First-principles data

| crystal | space group | system | method | remark | highest Γ-point phonon frequency [cm^-1] |
|---|---|---|---|---|---|
| CdAuCuGeS<sub>3</sub>Te | P1, #1 | under 1 GPa pressure | hybrid DFT (HSE06) | without LO-TO splitting | 375 |
| MoLi<sub>2</sub>NaF<sub>6</sub> | R-3, #148 | uniaxial ε_[0001] = +3%, ε<sub>⊥</sub> = 0 | DFT (r2SCAN) | without LO-TO splitting | 519 |
| TaPd2 | Immm | -2.25% biaxial strain in the (100) plane | hybrid DFT (HSE06) | without LO-TO splitting | 226 |
| Al<sub>4</sub>Rh<sub>3</sub>Ru | P4/mmm, #123 | in the unit cell of RuCo<sub>3</sub>Al<sub>4</sub> | hybrid DFT (HSE06) | without LO-TO splitting | 501 |
| InCa<sub>2</sub>O<sub>3</sub>F | P4/nmm, #129 | - | HISS | without LO-TO splitting | 722 |
| NbZrPb<sub>2</sub>O<sub>6</sub> | R3m, #160 | - | DFT (r2SCAN) | without LO-TO splitting | 752 |
| PbAlP | P3m1, #156 | - | PET-MAD-S 1.6 (machine-learned potential) | without LO-TO splitting | 456 |
| SnKFI<sub>2</sub> | P2<sub>1</sub>/m, #11 | -3% (001) biaxial strain | HSE06+D3(BJ) | without LO-TO splitting | 402 |
| In4SbAsBi2 | I-4 | - | DFT (r2SCAN) | without LO-TO splitting | 197 |
| TaOsRh2 | P4/mmm | - | DFT (r2SCAN) | doubtful: differences from other cells or methods may come from unequal k-meshes, smearings or other settings; without LO-TO splitting | 224 |
| GaRh<sub>2</sub>Mn | Fm-3m, #225 | - | DFT (PBEsol) | without LO-TO splitting | 241 |
| Bi<sub>2</sub>NiLa | P4/nmm, #129 | - | DFT (r2SCAN) | without LO-TO splitting | 160 |